harmonic transition-state theory on rev-vdW-DF2 predicts that SiHCl3(ads) → SiHCl2(ads) + Cl(ads) on NbSi2(10-12) (Si termination, F precoverage 16.3 nm⁻²) (periodic surface cell of 1.53 square nanometres) (remark: this method missed its lab check on clean surfaces' barriers; the surface itself rearranges; the layer rearranges into a higher form than its reference, and a lower one may exist; an adsorbed state may be short-lived; the layer has a lower arrangement that the search missed; the barrier may be too high, as the path starts above the reactants' lowest state; may include a further rebuilding of the surface) has a log10 of the backward rate constant in s⁻¹ (300 °C, per site at unit coverages) of -10.8.

r2SCAN molecular dynamics gives one impact of a neutral 25 eV Kr atom on monoclinic-phase HfO2(-111) without adsorbates (incidence along the normal, b = 1.69 Å to O at the top and b = 0.10 Å to Hf at depth 0.9 Å below the top, aimed 0.1 Å from the highest Hf atom, slab at 0 K, depths referenced to the host's highest atom, positive below, negative above) (remark: the total energy wasn't well conserved; one trajectory, not a mean) a kinetic energy of the projectile (at 58.7 fs) of 4.18 eV, a kinetic energy of the projectile (at 76.7 fs) of 5.31 eV, a kinetic energy of the projectile (at 94.4 fs) of 5.45 eV and a kinetic energy of the projectile (at 112.7 fs) of 5.44 eV.

ωB97M-V/SMD//B3LYP-D4 gives Si-Si scission by F⁻(aq) (Si model cluster: Si(SiH3)(OH)2-SiH3) (4 additional explicit water molecules, 1 M etchant, associative mechanism) (remark: this method missed its lab check) an electronic energy of the product complex relative to the separated reactants of -149.3 kJ/mol.

HSE06 ΔSCF on r2SCAN+rVV10 geometries predicts that a C atom (in C12H31MoN4; bonded to 3 H and N; C-N 1.46 Å; one of 2 alike) of reacted Mo(NtBu)2(NMe2)2 (turned into C12H31MoN4 (with H from the slab, on O)) on silicon (100) surface (2×1) whose dimers each carry one hydrogen atom and one OH group, with all the groups on the same side of the row (adsorption density 0.42 nm⁻²) (remark: not checked against measurements; the surface is metastable, as it has a lower form; other products may be lower) has a core-level C 1s binding-energy shift (relative to C bonded to 3 H and N in gaseous Mo(NtBu)2(NMe2)2) of -1.22 eV.

r2SCAN predicts that an In atom (bonded to 5 O; to 6 O without the defect; 2.33 Å from the defect) at an O vacancy (charge 0; the missing O was bonded to 1 In, 1 Ga and 1 Zn; nearest metals Zn at 2.1 Å, In at 2.3 Å, Ga at 2.5 Å, Ga at 2.6 Å and Zn at 3.2 Å) in amorphous In-Ga-Zn oxide (In:Ga:Zn = 3:2:1) (remark: such values missed their lab check, which had only other elements; a learned potential made the glass) has a quadrupole coupling C_Q of ¹¹⁵In of 307 MHz and a field-gradient asymmetry η of 0.30.

r2SCAN + a Boltzmann size-effect model predicts that CoPtO2 in R-3m ((10-10) top surface, current in that plane and perpendicular to [-12-10], single crystal with fully diffuse surfaces) (remark: not checked against measurements; its bulk resistivity comes from a calculation that missed its lab check) has a thin-film resistivity at 295 K (5 nm thick) of 34600 μΩ cm, a thin-film resistivity at 295 K (10 nm thick) of 22600 μΩ cm and a thin-film resistivity at 295 K (20 nm thick) of 15600 μΩ cm.

harmonic transition-state theory on optB88-vdW//rev-vdW-DF2 gives the reaction MoO2I2* → MoO2I* + I* on Mo(110) precovered with 14.3 Al per nm² (1.12 nm² cell) (remark: the same calculation in rev-vdW-DF2 missed its lab check on clean surfaces' barriers; it may split as it lands; may be too fast, as any rise to the separated fragments isn't counted) a log10 of the forward rate constant in s⁻¹ (200 °C) of 7.9, a log10 of the forward rate constant in s⁻¹ (300 °C) of 8.6 and a log10 of the forward rate constant in s⁻¹ (400 °C) of 9.1.

harmonic transition-state theory on r2SCAN+rVV10//rev-vdW-DF2 predicts that N2H4* decomposition to NH2NH* and H* on the (211) face of rhodium carrying 1.7 acetylacetonate groups per square nanometer (1.78 nm² cell, acac: acetylacetonate) (remark: the same calculation in rev-vdW-DF2 missed its lab check on clean surfaces' barriers; the slab's lower magnetic state isn't used) has a log10 of the forward rate constant in s⁻¹ (200 °C) of 6.2, a log10 of the forward rate constant in s⁻¹ (300 °C) of 7.5, a log10 of the forward rate constant in s⁻¹ (400 °C) of 8.4 and a log10 of the backward rate constant in s⁻¹ (300 °C, per site at unit coverages) of 4.4.

r2SCAN with semicore states predicts that a Ga atom (bonded to 4 O at 1.82 to 1.89 Å) (the lower in coupling of 2 such) in amorphous ternary oxide containing gallium and zinc in a mole ratio of 1 to 1 (quenched sample no. 7, free of defects) (remark: such values missed their lab check; a learned potential made the glass) has a quadrupole coupling C_Q of ⁷¹Ga of -21.3 MHz.

r2SCAN+rVV10 predicts that the reaction AsH2C(CH3)3(g) + CH3* → AsHC(CH3)3* + CH4(g) (exchange with a surface group; the molecule's H atom bonds to the surface group's C atom, and the rest of the molecule stays on the surface) at a surface Ga atom on otherwise clean GaP(001)-2×4 with mixed dimers (a neighbouring P bears H, 2.36 nm² cell) (remark: not checked against measurements) has an adsorption energy before reaction (negative if bound) of -1.02 eV, a reaction energy (from the separated reactants to the separated products) of -1.25 eV, a reaction energy (from the separated reactants to the adsorbed products, before desorption) of -1.40 eV and a desorption energy of the gaseous product of 0.15 eV.

a mean-field microkinetic model on r2SCAN+rVV10//rev-vdW-DF2 (worse than guessing on published processes) predicts that thermal ALD of CuAl2 on Al/Cu-terminated θ-CuAl2(101) from [CuI]3, then Al(CH3)2Cl, then H2 (doses: 10 Pa for 2 s then 100 Pa for 10 s then 100 Pa for 10 s, with 5 s purges) (remark: this model missed its lab check; growth may be false or begin too cold, as the functionals may put it too far downhill; growth from the precursor alone may be false; saturation is unsure, as dense layers rebuild the surface; unlimited, CVD-like growth from an endless supply of gas, off the film's composition, with solid C favoured) has a net Al growth per cycle (200 °C) of 0.12 atoms/nm², a net Cu growth per cycle (200 °C) of 1800 atoms/nm², a net Al growth per cycle (300 °C) of 96 atoms/nm² and a net Cu growth per cycle (300 °C) of 62000 atoms/nm².

rev-vdW-DF2 gives HCl adsorbed on Si-terminated CoSi2(111) precovered with 10.8 H per nm² (1.12 nm² cell) a Cl-H bond length within the adsorbate of 1.31 Å.

HSE06 gives an N vacancy with added F near the interface of Si3N4 on the polar faces of GaN (1.5 Å into the amorphous Si3N4 from interface 1, the Ga face, (0001), of GaN against Si3N4) (remark: one site in one model; the defect moves or rebonds away from this site; not checked against measurements) a passivation reaction energy (negative if exothermic) exchanging atoms with F2 molecules (Fermi level at mid-gap of GaN) of -3.99 eV and a passivation reaction energy (negative if exothermic) from HF, releasing 1/2 H2 (Fermi level at mid-gap of GaN) of -1.08 eV.

rev-vdW-DF2 predicts that the reaction Ru(C2H5)Cp(CO)2* → Ru(CH3CH)Cp(CO)2* + H* on Ru(0001) precovered with 7.5 CO per nm² (1.59 nm² cell) (remark: this method missed its lab check on clean surfaces' barriers) has an activation barrier from the adsorbed reactant of 0.30 eV, an energy of the transition state relative to the gas-phase reactant of -2.20 eV and an energy of the transition state less that on the clean surface, both relative to the gas of 0.33 eV.

transition-state theory on RPBE with PBEsol's prefactor predicts that an individual Sb atom on the (111) surface of Pd (remark: the same calculation in r2SCAN+rVV10 missed its lab check on barriers; the slab's magnetism may be an artefact; only a scale, as the barrier is under 3 kT) has a rate per path of hopping in the easiest direction (250 °C) of 1.6e+11 s⁻¹ and a rate per path of hopping in the easiest direction (400 °C) of 2.8e+11 s⁻¹.

HSE06 ΔSCF gives a Si atom (bonded to 1 O at 1.70 Å and 2 Si at 2.41 to 2.43 Å; 3.9 Å from the defect's centre; 0.3 Å into the Si from the interface) at an O vacancy with added H (charge +1; 1.7 Å into the amorphous HfO2 from the interface) in a stack of HfO2/Si(001) (remark: atoms' shifts narrowly missed their lab check; one small model of the interface; atoms move off their sites; the passivant doesn't stay bonded at the defect; the frozen core made Si's shifts 12% too large in test molecules) a core-level Si 2p binding-energy shift (relative to the same atom without the defect) of -0.55 eV.

LAK on r2SCAN geometries predicts that an O atom (bonded to 3 Ga; 3.04 Å from the defect) at an O vacancy holding one H (charge +1; as H on metal; the missing O was bonded to 3 Ga; nearest metals Ga at 1.9 Å, Ga at 2.1 Å, Ga at 2.4 Å, Ga at 3.4 Å and Ga at 3.6 Å) in amorphous ternary oxide containing indium and gallium in a mole ratio of 1 to 5 (remark: such values missed their lab check; a learned potential made the glass; includes a lasting rearrangement of the glass) has a quadrupole coupling C_Q of ¹⁷O of 6.58 MHz.

PBEsol ΔSCF on r2SCAN+rVV10 geometries predicts that a Zr atom (in Cl3Zr; bonded to 3 Cl, and to N of the surface) of the adsorbed product of the step ZrCl4 → ZrCl3* + Cl* on bare TiN(100) surface (adsorption density 0.86 nm⁻²) (remark: not checked against measurements; the product may have lower forms; less sure for a transition metal in a compound) has a core-level Zr 3d5/2 binding-energy shift (relative to Zr bonded to 4 Cl in gaseous ZrCl4, after adding the adsorbate-free surface's work function) of -5.86 eV.

r2SCAN ΔSCF gives an O atom (of a hydroxyl; neighbours In at 2.20 Å (which has 6 O), In at 2.32 Å (6 O); H at 0.980 Å; 0.98 Å from the defect) at interstitial H (charge -1; as a hydroxyl; nearest metals In at 2.5 Å, In at 2.7 Å, In at 2.8 Å, In at 3.2 Å and In at 3.3 Å) in amorphous multicomponent oxide with In, Ga and Zn cations in a mole ratio of 4:1:1 (remark: a learned potential made the glass; metals trap two of the electrons, and in HSE06 such forms are almost never as stable as charge +1; includes a lasting rearrangement of the glass; without the cell's charged background, about 0.2 eV higher per unit of positive charge) a core-level O 1s binding-energy shift (relative to its element's mean in the defect-free film) of 0.50 eV.

HSE06 on r2SCAN+rVV10 geometries gives zinc blende AlN with Be on 12.5% of the cation sites and Zr on 12.5% of the cation sites (stress-free, one quasi-random Al36Be6Zr6N48 cell) (remark: this method missed its lab check) a calculated band gap (counting any defect levels) of 3.5 eV.

r2SCAN gives a Zn atom (bonded to 4 O; 3.22 Å from the defect) at an O vacancy holding one H (charge +1; as H on metal; the missing O was bonded to 4 Zn; nearest metals Zn at 1.9 Å, Zn at 1.9 Å, Zn at 1.9 Å, Zn at 2.2 Å and Ga at 3.4 Å) in amorphous multicomponent oxide with In, Ga and Zn cations in a mole ratio of 5:1:6 (remark: not checked against measurements; a learned potential made the glass; without the cell's charged background, about 0.2 eV higher per unit of positive charge; with the core hole its sign may differ) an initial-state Zn 1s binding-energy shift (relative to its element's mean in the defect-free film) of 0.10 eV and an initial-state Zn 1s binding-energy shift (relative to the same atom without the defect) of -0.09 eV.

r2SCAN predicts that an In atom (bonded to 5 O; 3.79 Å from the defect) at interstitial H (charge -1; as H on metal; nearest metals Zn at 1.6 Å, In at 2.0 Å, Zn at 2.4 Å, Zn at 2.7 Å and Zn at 3.1 Å) in amorphous ternary oxide containing indium and zinc in a mole ratio of 1 to 1 (remark: not checked against measurements; a learned potential made the glass; usually not the lowest form at this charge; includes a lasting rearrangement of the glass; without the cell's charged background, about 0.2 eV higher per unit of positive charge; with the core hole its sign may differ) has an initial-state In 1s binding-energy shift (relative to its element's mean in the defect-free film) of 0.16 eV and an initial-state In 1s binding-energy shift (relative to the same atom without the defect) of 0.00 eV.

r2SCAN on HSE06 geometries predicts that Ga-site Sn paired with Ga-site Cd in α-GaN (charge +1, spin 1/2, about Cs symmetry, nucleus: N with 3 Ga at 1.90 to 1.92 Å and 1 Cd at 2.13 Å, 3.57 Å from the atom with the most spin, mean of 2 alike) (remark: in a test radical the isotropic part was over 25% off the all-electron value) has an isotropic ¹⁴N hyperfine coupling a of 3.24 MHz and an axial ¹⁴N hyperfine coupling b (A∥ = a + 2b) of 3.13 MHz.

BEEF-vdW + harmonic transition-state theory on rescaled rev-vdW-DF2 geometries and vibrations gives out-diffusion of H toward the ferromagnetic Ni(111) surface (the weakest-bound atom of a 10.5 H atoms/nm² adlayer (5 per cell), others kept on the surface, from its most stable site 2.15–4.3 Å deep to its most stable site within 2.15 Å below the surface, tunnelling neglected) (remark: not checked against measurements) a log10 of the rate constant in s⁻¹ (200 °C) of 7.8, a log10 of the rate constant in s⁻¹ (300 °C) of 8.8 and a log10 of the rate constant in s⁻¹ (400 °C) of 9.4.

ωB97M-V/SMD//B3LYP-D4 predicts that the aqueous cleavage of the Si-As bond of SiH2(OH)-AsH2 (a cluster model of arsenic-doped silicon) by acid hydrolysis with H3O⁺ (3 additional explicit water molecules, 1 M etchant, associative mechanism) (remark: this method missed its lab check; probably too high, as the hydronium must stay beside the bond) has an electronic energy of the reactant complex relative to the separated reactants of -31.5 kJ/mol, an electronic energy of the first transition state relative to the separated reactants (2 H transfers) of 32.6 kJ/mol, an electronic energy of the first intermediate relative to the separated reactants (with the bond whole) of 8.5 kJ/mol, an electronic energy of the second intermediate relative to the separated reactants (adduct) of -13.2 kJ/mol and an electronic energy of the product complex relative to the separated reactants of -87.5 kJ/mol.

r2SCAN+rVV10 predicts that the reaction Si-H + HBr → Si-Br + H2 of one molecule with one Si-H bond in a-Si:H with 10 at.% H (H12Si108 model) (Si–H bond of 1.5 Å selected to give a low product energy, with 1 H and 3 Si around the attacked Si and 1 Si on the leaving H) (remark: a learned potential made the glass) has a calculated gap of the cell at Γ (before the molecule comes) of 1.17 eV, a calculated gap of the cell at Γ (with the molecule beside it, before it reacts) of 1.17 eV, a calculated gap of the cell at Γ (at the transition state) of 1.08 eV and a calculated gap of the cell at Γ (in the product) of 1.15 eV.

HSE06 ΔSCF on r2SCAN+rVV10 geometries gives a C atom (in C9H24N3Zr; bonded to 3 H and N; one of 3 alike) of the adsorbed product of the step O-H* + Zr(NEtMe)4 → O-Zr(NEtMe)3* + HNEtMe on amorphous Ta2O5 with 4.7 OH per nm² (coverage 0.79 per nm²) (remark: not checked against measurements; one small patch, and a learned potential made the glass; the surface is metastable, as it has a lower form; the product may have lower forms) a core-level C 1s binding-energy shift (relative to C bonded to 3 H and N in gaseous Zr(NEtMe)4, a mean over 4 such atoms) of -0.56 eV.

RPBE at r2SCAN's lattice predicts that interstitial C in zinc-blende SiC (polytype 3C, +2 charge state, D2d site symmetry) has a bond length C-C (at the defect) of 1.276 Å.

ωB97M-V//r2SCAN+rVV10 predicts that the reaction MeOH → OMe* + H* (dissociative adsorption) on bare AlN(10-10) surface (0.93 nm² simulation cell) (remark: r2SCAN+rVV10 missed its lab check on barriers) has an activation barrier (from the adsorbed state) of 0.15 eV, a transition-state energy (relative to the separated reactants) of -1.47 eV and a reverse barrier of 1.64 eV.

rev-vdW-DF2 predicts that Re_4 cluster on α-cristobalite SiO2(101) with 4.9 single silanols per nm² (prior to any reaction with the substrate) (remark: the same calculation in r2SCAN+rVV10 missed its lab check; may include a change of the surface itself; rests on an intact structure that is metastable against reacting with the surface; the flat form isn't level) has an energy of the heaped or upright form less the flat-lying form of 0.02 eV.

LAK on r2SCAN geometries gives an O atom (bonded to 3 In and 1 Ga; 3.77 Å from the defect) at an O vacancy holding one H (charge -1; as H on metal; the missing O was bonded to 3 In and 1 Zn; nearest metals In at 2.0 Å, In at 2.0 Å, Zn at 2.3 Å, In at 2.7 Å and Zn at 3.2 Å) in amorphous In-Ga-Zn oxide (In:Ga:Zn = 4:2:3) (remark: such values missed their lab check; a learned potential made the glass; it may ionize in a larger cell; metals trap two of the electrons, and in HSE06 such forms are almost never as stable as charge +1) a quadrupole coupling C_Q of ¹⁷O of 2.80 MHz.

LAK on r2SCAN geometries predicts that an O atom (bonded to 2 In and 1 Ga; to 3 In and 1 Ga without the defect; 3.54 Å from the defect) at an O vacancy holding two H (charge 0; as two H on metals; the missing O was bonded to 2 In and 1 Ga; nearest metals Ga at 1.9 Å, In at 2.0 Å, In at 2.1 Å, In at 3.4 Å and In at 3.8 Å) in amorphous In-Ga oxide (In:Ga = 2:1) (remark: such values missed their lab check; a learned potential made the glass; the structure isn't a minimum in HSE06; includes a lasting rearrangement of the glass) has a quadrupole coupling C_Q of ¹⁷O of 1.59 MHz.